At the PBEsol level, V2NbCo3 in P4/mmm shows a cell volume per atom of 12.2 Å³ per atom.